Crystal	Case	Method	Remark	Log10 of the uptake rate on Ru(0001) over that on TiO2 (150 °C)
bare Ru(0001) vs. a-TiO2 (4.1 OH/nm²)	initial uptake of (1-ethyl-1,4-cyclohexadiene)(ethylbenzene)ruthenium with no inhibitor, 10 Pa precursor partial pressure	transition-state theory on optB88-vdW//r2SCAN+rVV10 (no better than guessing on published processes)	r2SCAN+rVV10 missed its lab check on sticking probabilities; first steps on ideal surfaces, not a film's selectivity; one patch of a glass that a learned potential made; this approach missed its lab check on selectivity; uptake on Ru(0001) may be too high; uptake on TiO2 is rough	0.6